First-principles data

compound & space group & system & theory & result \\
\hline
ScPdZn & No. 63 & neutral zinc-site vacancy, Zn-rich & DFT-r2SCAN & formation energy before relaxation 1.59 eV; net magnetic moment change Δμ 0.0 μB \\
CaPd$_2$Ge$_2$ & No. 139 & neutral calcium-site vacancy, Ca-rich & DFT-r2SCAN & formation energy before relaxation 3.51 eV; net magnetic moment change Δμ 0.0 μB \\
CaMg$_3$(CO$_3$)$_4$ & No. 155 & neutral oxygen-site vacancy, at (0.01, 0.21, 0.18), Wyckoff 18f, μ_O at the O-rich limit & DFT-r2SCAN & formation energy before relaxation 5.38 eV; net magnetic moment change Δμ 0.0 μB \\
Hg$_2$SnSiAs$_4$ & No. 82 & neutral silicon-site vacancy, Si-rich & r2SCAN+rVV10 & formation energy before relaxation 3.44 eV; net magnetic moment change Δμ 0.0 μB \\
Sr$_4$Te$_3$S & No. 13 & neutral sulfur-site vacancy, S-rich & r2SCAN+rVV10 & formation energy before relaxation 5.33 eV; net magnetic moment change Δμ 0.0 μB \\
PdCr$_2$Te$_4$ & No. 227 & neutral tellurium-site vacancy, Te-rich & r2SCAN+rVV10 & formation energy before relaxation 2.74 eV; net magnetic moment change Δμ 0.9 μB \\
Ba$_3$Al$_4$O$_9$ & No. 2 & neutral oxygen-site vacancy, Wyckoff position 2i (0.04, 0.79, 0.37), O-rich limit & DFT-r2SCAN & formation energy before relaxation 6.51 eV; net magnetic moment change Δμ 0.0 μB \\
Ti$_2$Ir$_9$Zn & No. 123 & neutral iridium-site vacancy, Wyckoff 1c, x = 0.5, y = 0.5, z = 0, iridium-rich & DFT-r2SCAN & formation energy before relaxation 1.94 eV; net magnetic moment change Δμ 0.0 μB \\
NiPt$_3$Si$_4$ & No. 11 & neutral silicon-site vacancy, 2e site (0.82, 0.25, 0.04), under Si-rich conditions & DFT-r2SCAN & formation energy before relaxation 0.77 eV; net magnetic moment change Δμ 0.0 μB \\
Ca$_3$Bi$_2$Te$_6$ & No. 166 & neutral tellurium-site vacancy, Wyckoff 6c, x = 0, y = 0, z = 0.19, tellurium-rich & r2SCAN+rVV10 & formation energy before relaxation 2.28 eV; net magnetic moment change Δμ 0.0 μB \\
MnH2CPO6 & C2/m & neutral C vacancy, C-rich & r2SCAN+U & formation energy before relaxation 8.46 eV; net magnetic moment change Δμ 0.0 μB \\
PdP$_2$O$_6$ & No. 53 & neutral palladium-site vacancy, Pd-rich & DFT-r2SCAN & formation energy before relaxation 4.99 eV; net magnetic moment change Δμ 2 μB \\
krutaite (CuSe$_2$) & - & neutral copper-site vacancy, Cu-rich & DFT-r2SCAN & formation energy before relaxation 1.00 eV; net magnetic moment change Δμ 0.0 μB \\
Ba$_2$GaGeN & No. 11 & neutral gallium-site vacancy, Ga-rich & r2SCAN+rVV10 & formation energy before relaxation 3.53 eV \\
CsPb & No. 142 & neutral cesium-site vacancy, at (0.12, 0.37, 0.12), Wyckoff 16f, μ_Cs at the Cs-rich limit & DFT-r2SCAN & formation energy before relaxation 1.41 eV \\
Ba$_2$YGaS$_5$ & No. 2 & neutral gallium-site vacancy, Ga-rich & r2SCAN+rVV10 & formation energy before relaxation 6.01 eV; net magnetic moment change Δμ 1 μB \\